DFT results

otherwise Cl-passivated Ge(001)-2×1 surface, reaction SiH2Cl2(g) → SiHCl2* + H* (dissociative adsorption) at the two atoms of one dimer (bare Ge and bare Ge), 2.56 nm² cell; rev-vdW-DF2//r2SCAN+rVV10 (remark: not checked against measurements); adsorption energy of the reactant before it reacts (negative values mean binding): -0.67 eV; reaction energy relative to the separated reactants: -1.22 eV
non-crystalline In–Ga–Zn oxide with [In]:[Ga]:[Zn] = 1:1:4, Zn atom (with a share of the trapped electrons; neighbours O at 2.04, 2.07 and 2.11 Å; nearest metal Zn at 2.67 Å; 1.57 Å from the defect) at an O vacancy holding one H (charge -1; as H on metal; the missing O was bonded to 1 Ga and 2 Zn; nearest metals Zn at 1.6 Å, Zn at 1.7 Å, Zn at 2.1 Å, Zn at 2.2 Å and Zn at 3.3 Å); HSE06 on r2SCAN geometries (remark: such values missed their lab check; a learned potential made the glass; it may ionize in a larger cell; metals trap two of the electrons, and in HSE06 such forms are almost never as stable as charge +1; includes a lasting rearrangement of the glass); ⁶⁷Zn quadrupolar coupling constant C_Q: -13.0 MHz; η (EFG): 0.71
alpha-quartz silicon(IV) oxide, boron atom occupying a silicon lattice site, net spin 2 μB at charge +1 and 1 μB at charge 0, in a metastable form at charge 0; HSE06 (remark: the same atoms are lower as another defect); (+1/0) charge transition level above the VBM: 0.41 eV; (+1/0) charge transition level below the CBM: 7.41 eV
cubic carbon (C) (space group Fd3̄m), hydrogen interstitial defect, in its lowest form at each charge; HSEsol; (+1/0) charge transition level above the VBM: 1.65 eV; pressure coefficient of ε(+1/0) − EV: 10 meV/GPa; ∂(E_CBM − ε(+1/0))/∂P: -5 meV/GPa